Simulation summary

crystal & symmetry & system & method & remark & result & experiment \\
\hline
Sn atom dissolved interstitially in amorphous AlN & - & averaged over the lowest-energy site in each cell & r2SCAN+rVV10 on r2SCAN geometries & not checked against measurements; a learned potential made the glass; a charge between them is left out, as it didn't stay on the guest & charge-state transition level (4+/2+) referenced to the VBM 0.28 eV & - \\
rutile MgF$_{2}$ & P4$_{2}$/mnm & iron atom occupying a magnesium lattice site & DD-RSH-CAM & less sure for a partly filled d or f shell; the host's gap may be too wide; this method missed its lab check & charge-state transition level (+/0) referenced to the VBM 7.99 eV; charge-state transition level (+/0) under the CBM 6.22 eV; charge-state transition level (0/-) referenced to the VBM 13.44 eV; charge-state transition level (0/-) under the CBM 0.77 eV & - \\
beta-Si$_{3}$N$_{4}$ & P6$_{3}$/m & arsenic atom occupying a nitrogen lattice site, N site type: 3 × Si at mean 1.73 Å, spin polarization 0 μB at q = +2 and 1 μB at q = +1 & HISS & one charge is never the lowest (negative U); this method missed its lab check & charge-state transition level (2+/+) referenced to the VBM 2.13 eV; charge-state transition level (2+/+) under the CBM 4.49 eV & - \\
β-Ga2O3 & C2/m & vacancy of O, on the O site with 3 Ga neighbours at a mean 1.87 Å, net spin 1 μB at charge +1 and 0 μB at charge 0, in a metastable form at charge +1 & DD-r2SCAN & one charge is never the lowest (negative U) & charge-state transition level (+/0) referenced to the VBM 2.80 eV; charge-state transition level (+/0) under the CBM 2.74 eV & - \\
interstitial Co inside the layer in free-standing monolayer 2H-MoTe2 & - & - & hybrid DFT (HSE06) & the defect holds the carrier little better than the perfect sheet does; such values missed their lab check & charge-state transition level (-/2-) referenced to the VBM 1.94 eV; charge-state transition level (-/2-) under the CBM -0.37 eV; (-1/-2) charge transition level relative to the vacuum level -3.28 eV & - \\
GaAl7N8 & Cm & B on Ga's site, an ordered alloy & r2SCAN with HSE06 band edges + a polaron self-interaction correction & may be too deep; a charge may not be stable; the host's gap may be too narrow & charge-state transition level (+/0) referenced to the VBM 0.08 eV; charge-state transition level (+/0) under the CBM 5.15 eV & - \\
HfO2 & P42/nmc & interstitial Ti & DD-RSH-CAM & a lower state may be missing; less sure for a partly filled d or f shell; this method missed its lab check & charge-state transition level (+/0) referenced to the VBM 5.54 eV; charge-state transition level (+/0) under the CBM 1.78 eV & - \\
YAl$_{3}$N$_{4}$ & Cm & tungsten atom occupying an aluminum lattice site, chemically ordered alloy, 2a site, 4 N neighbors, mean bond length 1.96 Å & hybrid DFT (HSE06) & spin-orbit coupling matters here, and is left out; less sure for a partly filled d or f shell; the host's gap may be too narrow & charge-state transition level (3+/2+) referenced to the VBM 1.85 eV; charge-state transition level (3+/2+) under the CBM 1.89 eV & - \\
N on S's site in free-standing monolayer 1T-SnS2 & - & - & rev-vdW-DF2 & the same atoms are lower as another defect; such values missed their lab check & charge-state transition level (2+/+) referenced to the VBM -0.36 eV; charge-state transition level (2+/+) under the CBM 1.84 eV; (+2/+1) charge transition level relative to the vacuum level -7.30 eV; charge-state transition level (+/0) referenced to the VBM 0.19 eV; charge-state transition level (+/0) under the CBM 1.29 eV; (+1/0) charge transition level relative to the vacuum level -6.75 eV & - \\
rutile SnO$_{2}$ & P4$_{2}$/mnm & bromine atom occupying an oxygen lattice site & HSE06 + a hydrogenic model with r2SCAN's band mass & the host's gap may be too narrow; this method missed its lab check & charge-state transition level (+/0) referenced to the VBM 2.84 eV; charge-state transition level (+/0) under the CBM 0.03 eV & - \\
tetragonal ZrO$_{2}$ & - & zinc at an interstitial site & hybrid DFT (HSE06) & a lower state may be missing; the host's gap may be too narrow; this method missed its lab check & charge-state transition level (2+/0) referenced to the VBM 5.04 eV; charge-state transition level (2+/0) under the CBM 0.70 eV & - \\
Si & - & titanium at an interstitial site & r2SCAN with HSE06 band edges & a lower state may be missing; less sure for a partly filled d or f shell; a charge may not be stable & charge-state transition level (2+/+) referenced to the VBM 0.16 eV; charge-state transition level (2+/+) under the CBM 0.98 eV & Si (Fd-3m): defect level above the valence band 0.27 eV (for Ti, double donor +/++, interstitial), defect level above the valence band 0.29 eV (for Ti, double donor, interstitial Ti, trap H180, apparent activation energy, DLTS) \\